Calculated properties

Si (silicon), Ga_Si-Mnᵢ associate, charge +1, spin 5/2, about C3v symmetry, nucleus: Si with 4 Si at 2.34 to 2.42 Å and 1 Mn at 2.52 Å, 2.52 Å from the atom with the most spin, mean of 3 alike
functional: HSE06
remark: the isotropic part lacks core polarization
isotropic hyperfine constant a(²⁹Si): 3.96 MHz
²⁹Si dipolar hyperfine coupling T (A∥ = a_iso + 2T): 0.80 MHz

4H-silicon carbide, C_Si-Cl_C associate, 4H polytype, charge +2, spin 1/2, on the hexagonal site of Si and the quasi-cubic site of C, about Cs symmetry, nucleus: Si with 4 C at 1.90 to 1.98 Å, 3.2 Å from the atom with the most spin
functional: r2SCAN on HSE06 geometries
remark: the isotropic part lacks core polarization
isotropic hyperfine constant a(²⁹Si): -124 MHz
²⁹Si dipolar hyperfine coupling T (A∥ = a_iso + 2T): -6.03 MHz

α-quartz silica (#154), C_Si-Naᵢ associate, charge 0, spin 1/2, about C1 symmetry, nucleus: Si with 4 O at 1.61 to 1.62 Å, 2.9 Å from the atom with the most spin
functional: HSE06
remark: the isotropic part lacks core polarization
isotropic hyperfine constant a(²⁹Si): -50.0 MHz
²⁹Si dipolar hyperfine coupling T (A∥ = a_iso + 2T): -3.71 MHz